DFT-r2SCAN gives a Ge dangling bond (backed by three Ge) near the interface of GeO2 on Ge(001) (1.5 Å into the Ge from interface 2, total charge 0, reaction: Ge• + H2O → Ge-OH + H) (remark: one path at one site in one model; more than one step, with one saddle converged; not checked against measurements) an apparent reaction barrier measured from the isolated neutral dangling bond and gaseous H$_2$O of 1.44 eV.
DFT-HSE06 predicts that a Si dangling bond (backed by one Ge, one O and one Si) near the interface of SiO2 on Si0.5Ge0.5(001) strained to Si (0.7 Å into the Si0.5Ge0.5 from interface 2, total charge 0, reaction: Si• + H2O → Si-OH + H) (remark: one path at one site in one model; the bonds that change differ from those named; the released atom ends up bonded, not free; only one step of a longer route, starting from an intermediate; not checked against measurements) has an apparent reaction barrier measured from the isolated neutral dangling bond and gaseous H$_2$O of 0.88 eV.